Computed values

With r2SCAN with HSE06 band edges, we obtain for Au on Al's site in zinc-blende AlAs (F-43m) (remark: spin-orbit coupling matters here, and is left out; less sure for a partly filled d or f shell) a (0/−) level relative to the valence band maximum of 0.91 eV, a (0/−) level's depth below the conduction band minimum of 1.17 eV, a (−/2−) level relative to the valence band maximum of 1.47 eV and a (−/2−) level's depth below the conduction band minimum of 0.62 eV.